Calculated properties

Q: What does PET-MAD-S 1.6 (machine-learned potential) give for a neutral Se-on-Pt antisite (site 2 of 2) in trigonal Zr₂Pt₃Se₁₀ in P3̄m1, no. 164 (45-atom supercell, referenced to the pure elements) (remark: doubtful: it includes the strain energy of another functional's geometry)?
A: The energy of formation is 2.19 eV.